Simulation summary

ScInGa2Se6 (space group R3)
functional: WC
direction-averaged hole mass mh (harmonic mean): 0.678 mₑ